Calculated properties

tetragonal Fe2B in I4/mcm by r2SCAN -> formation energy -0.25 eV per atom [experimental value: formation enthalpy -71 kJ/mol]
calcium nitride (Ca₂N) in R3̄m, #166 by PBE -> formation energy -0.75 eV per atom
rubidium iron molybdenum oxide (RbFeMo₂O₈) in P3̄m1, #164 by PBE -> formation energy -1.91 eV per atom
Mg₃Al₂Si₃O₁₂ in Ia3̄d, #230 by PBE -> formation energy -2.82 eV per atom [experimental value: formation enthalpy -6286.5 kJ/mol (pyrope, 298 K)]